First-principles data

formula & system & method & remark & initial-state contribution to the Zn 1s binding energy shift from the average over Zn atoms in the defect-free film [eV] & initial-state Zn 1s core-level shift (CLS) from the same atom's binding energy in the pristine structure [eV] \\
\hline
reduced-density amorphous InGaZnO$_{4}$ (ρ = 5.53 g cm⁻³) & Zn atom (bonded to 5 O; to 4 O without the defect; 3.19 Å from the defect) at an O vacancy holding two H (charge 0; as two H on metals; the missing O was bonded to 1 In, 1 Ga and 1 Zn; nearest metals Zn at 2.6 Å, In at 2.6 Å, Ga at 2.7 Å, Zn at 2.9 Å and Zn at 3.2 Å) & r²SCAN & not checked against measurements; a learned potential made the glass; with the core hole its sign may differ & -0.60 & -0.68 \\